AlScGe2O7 (C2) by DFT (r2SCAN) -> volume per atom 11.3 Å3/atom
CsNpAgS3 (Cmcm), +1.2% biaxial strain in the (001) plane by vdW-DF2 -> DOS within ~0.4 eV of E_F 0.581 states/eV per atom, degree of spin polarisation around E_F 100 %, largest local magnetic moment (spin contribution) 3.201 μ_B
Pb6S2SeTe3 (C2/m) by SevenNet-0 (machine-learned potential) -> G_H 18.18 GPa, Young's modulus (Voigt–Reuss–Hill average) 47.46 GPa, VRH Poisson's ratio 0.305, isotropic aggregate V_P 2.898 km/s, aggregate shear-wave velocity V_S 1.535 km/s, elastic-constant Debye temperature T_D 161.4 K
CaF2 (calcium fluoride) (P6_3/mmc), at 8 GPa by hybrid DFT (HSE06) -> cell parameter a 3.833 Å, unit-cell parameter c 5.294 Å, crystallographic density D_x 3.850 g/cm³, ⟨d_NN⟩ 2.335 Å, min. F–1NN distance 2.213 Å, longest F–X distance (X = first-shell neighbor) 2.647 Å [measured: CaF2 (Fm-3m) at ambient pressure: density = 3.18 g/cm³ (natural)]
Mn3WO6 (manganese tungsten oxide) (R-3), uniaxially strained by -0.5% along [11-20] by DFT (r2SCAN) (remark: not the ground state; doubtful) -> electron effective mass m* 1.84 mₑ
Eu2BiSb2 (europium bismuth antimonide) (Immm), at 1 GPa by DFT-PBEsol -> DOS within ~0.2 eV of E_F 1.911 states/eV per atom, degree of spin polarisation around E_F 81.92 %, largest local magnetic moment (spin contribution) 6.517 μ_B
Cs6GaBAs4 (C2) by hybrid DFT (HSE06) -> calculated smallest valence-to-conduction band gap at the same k-point 2.011 eV
CuCdSn4O6 (copper cadmium tin oxide) (Pm) by DFT (r2SCAN) -> mean bond length between the Cu site and its 4 nearest neighbours 1.974 Å